First-principles data

Q: What does TPSS give for rhombohedral lithium niobate (R3c) (initial space group Cc) (remark: doubtful: it includes the strain energy of another functional's geometry)?
A: The energy relative to the R$\bar{3}$c phase is -25.62 meV/atom.